Computed values

tetragonal TiSrO3 [I4/mcm], W substitutional on Ti, charge +1, spin 1/2, about C1 symmetry, nucleus: Ti with 6 O at 1.88 to 2.03 Å, 3.95 Å from the atom with the most spin | r²SCAN on HSE06 geometries (remark: hardly checked against measurements for such a metal; much of the isotropic part may be the PAW potential's error; some of the distortion may be the host's own; the orbital term is left out, and may be large; in a test radical the isotropic part was over 25% off the all-electron value) | isotropic part of the ⁴⁷Ti hyperfine tensor: 1.93 MHz
2H-AlN, defect pair of the H interstitial and a Ti substitutional on Al, charge -1, spin 1/2, about Cs symmetry, nucleus: Ti with 1 H at 1.73 Å and 4 N at 1.99 to 2.13 Å, part of the defect and with the most spin | r²SCAN on HSE06 geometries (remark: transition-metal guests' couplings missed their lab check; much of the isotropic part may be the PAW potential's error; the orbital term is left out, and may be large; in a test radical the isotropic part was over 25% off the all-electron value) | isotropic part of the ⁴⁷Ti hyperfine tensor: 19.9 MHz
rutile TiO2, Cr substitutional on Ti, charge +1, spin 1/2, about C1 symmetry, nucleus: Ti with 6 O at 1.90 to 2.01 Å, 2.94 Å from the atom with the most spin | PBEsol on HSE06 geometries (remark: hardly checked against measurements for such a metal) | isotropic part of the ⁴⁷Ti hyperfine tensor: -9.74 MHz | axial component of the ⁴⁷Ti hyperfine tensor, (A∥ − a_iso)/2: -0.64 MHz
HfO2 [Pca2_1], defect pair of a Ti substitutional on Hf and a C substitutional on O, charge -1, spin 1/2, on the O site with 3 Hf at a mean 2.10 Å, about C1 symmetry, nucleus: Ti with 1 C at 1.89 Å and 6 O at 2.07 to 2.38 Å, part of the defect, 1.89 Å from the atom with the most spin | HSE06 (remark: transition-metal guests' couplings missed their lab check; this charge is never the stable one; much of the isotropic part may be the PAW potential's error; the electron may be partly the host's own; the orbital term is left out, and may be large) | isotropic part of the ⁴⁷Ti hyperfine tensor: 1.94 MHz
MgO [Fm-3m], defect pair of a Ti substitutional on Mg and a B substitutional on Mg, charge +2, spin 1/2, about C1 symmetry, nucleus: Ti with 6 O at 1.97 to 2.15 Å, part of the defect and with the most spin | DD-PBE0 on HSE06 geometries (remark: transition-metal guests' couplings missed their lab check; much of the isotropic part may be the PAW potential's error; the orbital term is left out, and may be large) | isotropic part of the ⁴⁷Ti hyperfine tensor: 45.2 MHz